compound; space group; functional; result
Bi₈Mn₇; P-3m1, No. 164; r2SCAN+rVV10; "mass per unit volume 9.29 g cm⁻³; energy relative to competing phases 26 meV atom⁻¹; crystal binding energy relative to isolated atoms 2.99 eV per atom; total density of states (TDOS) at EF 0.33 per eV per atom"
ZrCo6Ga6; Immm; DFT-r2SCAN; E_form -0.29 eV per atom